Simulation summary

rhombohedral (NH4)3Ta3Cl10 in R-3m, rhombohedral, (0001) surface / r2SCAN / E_surf: 0.12 J/m2
monoclinic ScZrMn2Si2 in P21/c, monoclinic / r2SCAN / net magnetization: 0.00 μ_B/atom
orthorhombic NbNiSi in Cmcm, orthorhombic / r2SCAN / formation energy per atom: -0.69 eV atom⁻¹
monoclinic Fe2AlSbS5 in P21, monoclinic / r²SCAN+rVV10 / formation energy per atom: -0.46 eV atom⁻¹